compound & symmetry & case & functional & remark & result \\
\hline
ordered Hf$_{0.5}$Zr$_{0.5}$O$_{2}$ & Pc & pair made of a H interstitial defect and a Mg-on-Hf substitution (H$_{\mathrm{i}}$–Mg$_{\mathrm{Hf}}$), N↑ − N↓ equivalent to 1 μB at q = -2 and 0 μB at q = -3 & HISS & one charge is never the lowest (negative U); the pair isn't bound at some charges; from an extrapolated curve; such values missed their lab check & Franck–Condon energy E$_{FC}$ in final charge state -3, from the ground-state geometry of initial charge state -2 3.50 eV \\
cubic BAs & F-43m & vanadium (V, which isn't a vacancy) on B's site, in its lowest form at each charge & DFT (r2SCAN) & not checked against measurements & relaxation volume in charge state -1 with the Fermi level at the valence band maximum 11.7 Å3; relaxation volume ΔV$_{rel}$ of the -1 charge state, Fermi energy at the conduction band edge 12.9 Å3; gradient of formation energy against tensile biaxial strain, (001) plane, charge -1, p-type limit (E$_{F}$ at VBM) -159 meV/%; dE_f/dε for uniaxial stress ∥ [110] (ε > 0 in tension, q = -1, E$_{F}$ = E$_{VBM}$, min. over orientations) -83 meV/%; max ∂E$_{form}$/∂ε for [110] uniaxial stress, tension positive, maximum taken over orientations, charge state q = -1, ε$_{F}$ = VBM -73 meV/% \\
one excess Fe atom in hydrogenated a-SiN at 20 at.% H & - & for q = +2, averaged over cells with only the lowest-energy site of each counted & DFT (r2SCAN) & the glass is a bond-switching model; the guest binds to a flaw of the glass in some cells & Bader charge of Fe 1.25 e; M$_{tot}$ 4 Bohr magnetons \\
substitutional hafnium (Hf_Ga) near the interface in an amorphous HfO$_{2}$-on-InGa$_{3}$Zn$_{2}$O$_{8}$ stack, both layers amorphous & - & interface 1, depth 1.4 Å into a-InGa$_{3}$Zn$_{2}$O$_{8}$, 5 oxygen neighbors & DFT (r2SCAN) & one site in one model; shallow levels aren't counted; includes a wider rearrangement of the stack & charge state stable throughout the band gap of amorphous InGa$_{3}$Zn$_{2}$O$_{8}$ 1 e \\
a-In-Ga-O (cation ratio In:Ga = 1:1) & - & In atom (with a share of the trapped electrons; neighbours O at 2.06, 2.11 and 2.24 Å; nearest metal In at 2.79 Å; 4.55 Å from the defect) at interstitial H (charge -1; as a hydroxyl; nearest metals Ga at 2.3 Å, Ga at 2.6 Å, In at 2.6 Å, Ga at 2.7 Å and In at 2.7 Å) & DFT (r2SCAN) & not checked against measurements; a learned potential made the glass; metals trap two of the electrons, and in HSE06 such forms are almost never as stable as charge +1; includes a lasting rearrangement of the glass; without the cell's charged background, about 0.2 eV higher per unit of positive charge; with the core hole its sign may differ & In 1s XPS binding energy shift (initial-state approximation) referenced to the mean of all In sites in the defect-free film 0.52 eV; change in the atom's initial-state In 1s binding energy on introducing the defect 0.18 eV \\
second transition state in the aqueous cleavage of the Si-C bond of Si(OH)3-CH2F (a cluster model of a low-k film, as made or after a plasma) by HF & - & 3 further explicit waters, etchant at 1 mol/L, associative path; at this point: Si-C breaks and H transfer & B3LYP-D4/C-PCM & - & Si–C distance to the leaving group 2.418 angstrom; magnitude of the unstable-mode frequency 874 cm-1 \\
H-free amorphous silicon oxycarbide with 9 at.% C (Si$_{42}$C$_{10}$O$_{64}$ model) & - & reaction Si-C + CH3OH → Si-OCH3 + H-C of one molecule with one Si-C bond, single typical site, bond length 1.95 Å, target Si coordination: 2 O and 2 C, leaving C coordination: 4 Si, angles to the bond at C: 96°, 103°, 127° & r2SCAN+rVV10 & the glass is a bond-switching model & ΔZPE of the pre-reaction complex (vs. free molecule + bare glass) 0.05 eV; ZPE of the transition state minus that of the free gas and the empty glass -0.02 eV; reaction-energy zero-point correction ΔZPE (free gas and pristine glass as reference) 0.14 eV \\
elementary step CH$_{3}$CHCH$_{2}$* → CH$_{2}$CHCH$_{2}$* + H* on CO-covered Ir(211) with 7.3 preadsorbed CO per nm² & - & simulation cell of 1.09 nm² in the surface plane & harmonic transition-state theory on optB88-vdW//rev-vdW-DF2 & the same calculation in rev-vdW-DF2 missed its lab check on clean surfaces' barriers; the layer has a lower arrangement that the search missed; the barrier may be too high, as the path starts above the reactants' lowest state; the layer rearranges into a higher form than its reference, and a lower one may exist; any barrier to entering the layer is left out & base-10 logarithm of the reaction probability per incident gas molecule at 300 °C, if not blocked by the layer 0.0 \\
Ti & P63/mmc & Be migration by the interstitial mechanism & DFT (r2SCAN) & not checked against measurements & formation energy of the highest transition state for Be migration, referenced to bulk Be 2.17 eV \\
thermal ALD of Ru on Ru(10-11) from Ru(C6H6)(chd), then H2O & - & doses: 10 Pa for 2 s then 100 Pa for 10 s, with 5 s purges, chd: 1,3-cyclohexadiene & a mean-field microkinetic model on optB88-vdW//rev-vdW-DF2 (worse than guessing on published processes) & this model missed its lab check; the model has no sink for the precursor's carbon, so any that stays limits growth; self-limited growth & net GPC (Ru, 300 °C) 1.4 atoms/nm²; net GPC (Ru, 400 °C) 1.9 atoms/nm² \\
an O vacancy near the interface of amorphous HfO2 on amorphous SiO2 (model 2) & - & 1.2 Å into the amorphous SiO2 from interface 1, total charge 0, reaction: Si-Si + HF → Si-F + H-Si & DFT (r2SCAN) & one path at one site in one model; an end point may not be fully relaxed; may include a change elsewhere in the stack; not checked against measurements & apparent reaction barrier measured from the isolated neutral site and gaseous HF 1.18 eV \\
Ge(100)-(2×1), with one H on each dimer atom & - & etch step (*Ge)Ge(OH)3 + H2O(g) + NH3(g) → *GeH + Ge(OH)4(g) + NH3(g) (H2O breaking the last Ge-Ge back bond, with NH3 as the proton's relay; once the site has reacted with 2 H2O), 1.28 nm² cell & transition-state theory on HSE06-D3(BJ)//r2SCAN+rVV10 & r2SCAN+rVV10 missed its lab check on barriers; the products lie above the transition state & log10 k (k in s⁻¹, reaction from the adsorbed state, 25 °C) -1.5; log10 k (k in s⁻¹, reaction from the adsorbed state, 250 °C) 5.2; log10 k (k in s⁻¹, reaction from the adsorbed state, 600 °C) 8.8 \\